DFT results

We ran DFT-PBE on Ba2IrCuGe2 (P21) and found that its density is 7.22 g cm⁻³, its decomposition energy ΔEd (compound minus competing phases) is -33 meV per atom, its cohesive energy is 4.20 eV/atom and its density of states at the Fermi level is 0.25 per eV per atom.

When cubic Fe₃MnB (Pm-3m) is calculated with DFT-r2SCAN, the cell volume per atom is 12 Å^3/atom.